Calculated properties

Crystal	Space group	Case	Method	Result
NbRbS₃	Cmc2₁	gap: HSE06, wavelength: 589, thickness: 500	r2SCAN with independent particles and HSE06's gap, where absorption reaches 1 per μm	E(α = 1 μm⁻¹) 1.94 eV
WTiBaO₆	P312	-	HSE06	computed E_g (direct) 4.80 eV; ρ_calc 5.80 g cm⁻³
Li₃OBr antiperovskite	-	-	HSE06	computed E_g (direct) 5.88 eV
GaScBr₆	P312	-	HSE06	computed E_g (direct) 3.35 eV